Simulation summary

Ni₂TeSe (space group Amm2) / r2SCAN / unscreened Drude plasma frequency ħω_p: 4.02 eV / minimum unscreened plasma energy over polarizations: 2.63 eV / lowest plasmon frequency: 18.99 eV / localised surface plasmon Q factor (−ε1/ε2) for 633 nm light: 0.39 / solar absorptance of an opaque sample: 41 % / luminous transmittance of a 10 nm thick film: 35 %
YMg₂Si₂ (space group P4/mmm) / r2SCAN / unscreened Drude plasma frequency ħω_p: 4.22 eV / minimum unscreened plasma energy over polarizations: 3.22 eV / lowest plasmon frequency: 14.58 eV / solar absorptance of an opaque sample: 47 % / luminous transmittance of a 10 nm thick film: 23 % / width of the hyperbolic frequency range: 0.00 eV
La3Cu2In7 (space group R-3m) / r2SCAN / unscreened Drude plasma frequency ħω_p: 3.34 eV / minimum unscreened plasma energy over polarizations: 3.02 eV / lowest plasmon frequency: 11.80 eV / localised surface plasmon Q factor (−ε1/ε2) for 633 nm light: 0.15 / solar absorptance of an opaque sample: 39 % / luminous transmittance of a 10 nm thick film: 18 %
Ac₃Al₄Sn₂ (space group C2/m) / r2SCAN / unscreened Drude plasma frequency ħω_p: 3.17 eV / minimum unscreened plasma energy over polarizations: 2.55 eV / lowest plasmon frequency: 12.24 eV / localised surface plasmon Q factor (−ε1/ε2) for 633 nm light: 0.07 / solar absorptance of an opaque sample: 46 % / luminous transmittance of a 10 nm thick film: 27 %
InAl₅ (space group C2/m) / r2SCAN / unscreened Drude plasma frequency ħω_p: 10.61 eV / minimum unscreened plasma energy over polarizations: 10.41 eV / lowest plasmon frequency: 14.34 eV / localised surface plasmon Q factor (−ε1/ε2) for 633 nm light: 2.5 / solar absorptance of an opaque sample: 8 % / luminous transmittance of a 10 nm thick film: 8 %
MgZrPd2Ga2 (space group P-3m1) / r2SCAN / unscreened Drude plasma frequency ħω_p: 5.59 eV / minimum unscreened plasma energy over polarizations: 5.31 eV / lowest plasmon frequency: 13.63 eV / localised surface plasmon Q factor (−ε1/ε2) for 633 nm light: 0.07 / solar absorptance of an opaque sample: 41 % / luminous transmittance of a 10 nm thick film: 31 %
SrCaIrSi (space group R3m) / r2SCAN+rVV10 / unscreened Drude plasma frequency ħω_p: 4.34 eV / minimum unscreened plasma energy over polarizations: 2.31 eV / lowest plasmon frequency: 8.40 eV / localised surface plasmon Q factor (−ε1/ε2) for 633 nm light: 0.15 / solar absorptance of an opaque sample: 44 % / luminous transmittance of a 10 nm thick film: 42 %
Mn₃Ni₇Ge₂ (space group I4/mmm) / r2SCAN / unscreened Drude plasma frequency ħω_p: 4.36 eV / minimum unscreened plasma energy over polarizations: 3.89 eV / lowest plasmon frequency: 17.22 eV / localised surface plasmon Q factor (−ε1/ε2) for 633 nm light: 0.02 / solar absorptance of an opaque sample: 39 % / luminous transmittance of a 10 nm thick film: 22 %
La₂Pt₆Ge (space group C2/m) / r2SCAN / unscreened Drude plasma frequency ħω_p: 3.44 eV / minimum unscreened plasma energy over polarizations: 3.12 eV / lowest plasmon frequency: 12.52 eV / localised surface plasmon Q factor (−ε1/ε2) for 633 nm light: 0.07 / solar absorptance of an opaque sample: 44 % / luminous transmittance of a 10 nm thick film: 23 %
Ca₂RhIrGe₂ (space group Ibam) / r2SCAN / unscreened Drude plasma frequency ħω_p: 2.93 eV / minimum unscreened plasma energy over polarizations: 2.80 eV / lowest plasmon frequency: 14.29 eV / solar absorptance of an opaque sample: 52 % / luminous transmittance of a 10 nm thick film: 29 % / width of the hyperbolic frequency range: 0.00 eV
Mg₄In₁₅Ga (space group P4/mmm) / r2SCAN / unscreened Drude plasma frequency ħω_p: 7.22 eV / minimum unscreened plasma energy over polarizations: 6.63 eV / lowest plasmon frequency: 11.36 eV / localised surface plasmon Q factor (−ε1/ε2) for 633 nm light: 3.0 / solar absorptance of an opaque sample: 9 % / luminous transmittance of a 10 nm thick film: 15 %
LaPtAuSn₂ (space group P4/nmm) / r2SCAN / unscreened Drude plasma frequency ħω_p: 5.00 eV / minimum unscreened plasma energy over polarizations: 4.17 eV / lowest plasmon frequency: 11.99 eV / solar absorptance of an opaque sample: 44 % / luminous transmittance of a 10 nm thick film: 27 % / width of the hyperbolic frequency range: 0.00 eV
Pd3Ag2Au (space group P21/m) / r2SCAN / unscreened Drude plasma frequency ħω_p: 5.45 eV / minimum unscreened plasma energy over polarizations: 5.21 eV / localised surface plasmon Q factor (−ε1/ε2) for 633 nm light: 0.45 / solar absorptance of an opaque sample: 35 % / luminous transmittance of a 10 nm thick film: 30 % / width of the hyperbolic frequency range: 0.00 eV
CaMg₅ (space group Cmmm) / r2SCAN / unscreened Drude plasma frequency ħω_p: 6.17 eV / minimum unscreened plasma energy over polarizations: 5.98 eV / lowest plasmon frequency: 10.40 eV / localised surface plasmon Q factor (−ε1/ε2) for 633 nm light: 2.1 / solar absorptance of an opaque sample: 16 % / luminous transmittance of a 10 nm thick film: 34 %
CaNiPdAs₂ (space group I-4m2) / r2SCAN / unscreened Drude plasma frequency ħω_p: 4.58 eV / minimum unscreened plasma energy over polarizations: 4.16 eV / lowest plasmon frequency: 14.51 eV / solar absorptance of an opaque sample: 48 % / luminous transmittance of a 10 nm thick film: 36 % / width of the hyperbolic frequency range: 0.00 eV
YbNi₄P₂ (space group P4₂/mnm) / r2SCAN / unscreened Drude plasma frequency ħω_p: 3.05 eV / minimum unscreened plasma energy over polarizations: 2.79 eV / lowest plasmon frequency: 18.32 eV / localised surface plasmon Q factor (−ε1/ε2) for 633 nm light: 0.27 / solar absorptance of an opaque sample: 40 % / luminous transmittance of a 10 nm thick film: 33 %
YbZn₁₁ (space group I4₁/amd) / r2SCAN / unscreened Drude plasma frequency ħω_p: 3.90 eV / minimum unscreened plasma energy over polarizations: 3.51 eV / lowest plasmon frequency: 12.04 eV / localised surface plasmon Q factor (−ε1/ε2) for 633 nm light: 0.19 / solar absorptance of an opaque sample: 30 % / luminous transmittance of a 10 nm thick film: 8 %
LaPdSn (space group Pnma) / r2SCAN / unscreened Drude plasma frequency ħω_p: 2.82 eV / minimum unscreened plasma energy over polarizations: 2.64 eV / lowest plasmon frequency: 12.45 eV / solar absorptance of an opaque sample: 50 % / luminous transmittance of a 10 nm thick film: 28 % / width of the hyperbolic frequency range: 0.00 eV
La₂Ir₃Ga₅ (space group Ibam) / r2SCAN / unscreened Drude plasma frequency ħω_p: 2.48 eV / minimum unscreened plasma energy over polarizations: 2.11 eV / lowest plasmon frequency: 14.55 eV / solar absorptance of an opaque sample: 49 % / luminous transmittance of a 10 nm thick film: 30 % / width of the hyperbolic frequency range: 0.00 eV
Ba₅Pd₂Au (space group I4/mcm) / r2SCAN / unscreened Drude plasma frequency ħω_p: 1.85 eV / minimum unscreened plasma energy over polarizations: 1.63 eV / lowest plasmon frequency: 2.88 eV / transparency window width above the plasmon energy: 0.00 eV / localised surface plasmon Q factor (−ε1/ε2) for 633 nm light: 0.53 / solar absorptance of an opaque sample: 44 %
VFe₉Al₂ (space group P4/mmm) / r2SCAN / unscreened Drude plasma frequency ħω_p: 3.20 eV / minimum unscreened plasma energy over polarizations: 2.71 eV / lowest plasmon frequency: 19.17 eV / localised surface plasmon Q factor (−ε1/ε2) for 633 nm light: 0.21 / solar absorptance of an opaque sample: 37 % / luminous transmittance of a 10 nm thick film: 18 %
YRhAgAu (space group Pmmm) / r2SCAN / unscreened Drude plasma frequency ħω_p: 3.44 eV / minimum unscreened plasma energy over polarizations: 3.30 eV / lowest plasmon frequency: 11.18 eV / solar absorptance of an opaque sample: 42 % / luminous transmittance of a 10 nm thick film: 17 % / width of the hyperbolic frequency range: 0.00 eV
LaZn2Ga2 (space group I4/mmm) / r2SCAN / unscreened Drude plasma frequency ħω_p: 5.55 eV / minimum unscreened plasma energy over polarizations: 4.65 eV / lowest plasmon frequency: 13.27 eV / localised surface plasmon Q factor (−ε1/ε2) for 633 nm light: 0.17 / solar absorptance of an opaque sample: 38 % / luminous transmittance of a 10 nm thick film: 20 %
Sr2Cu15Ga2 (space group R-3m) / r2SCAN / unscreened Drude plasma frequency ħω_p: 4.66 eV / minimum unscreened plasma energy over polarizations: 4.43 eV / lowest plasmon frequency: 10.31 eV / localised surface plasmon Q factor (−ε1/ε2) for 633 nm light: 1.0 / solar absorptance of an opaque sample: 25 % / luminous transmittance of a 10 nm thick film: 32 %